Simulation summary

gas-phase reaction TiCp2(NEtMe)2 → TiCp2(NEtMe) + NEtMe by PBE0-D3(BJ) → Ti-N distance to the leaving ligand in the reactant 1.971 Å, total Wiberg-Mayer bond order to the leaving ligand 0.93, relaxed force constant of the bond that breaks 209 N/m, Bader charge on the leaving ligand in the reactant -0.51 e, electronic dissociation energy to unrelaxed fragments 255 kJ/mol
gas-phase reaction Ti(NMe2)4(py) → Ti(NMe2)4 + pyridine, py: pyridine by PBE0-D3(BJ) → Ti-N distance to the leaving ligand in the reactant 2.449 Å, total Wiberg-Mayer bond order to the leaving ligand 0.19, relaxed force constant of the bond that breaks 33 N/m, Bader charge on the leaving ligand in the reactant 0.02 e, electronic dissociation energy to unrelaxed fragments 75 kJ/mol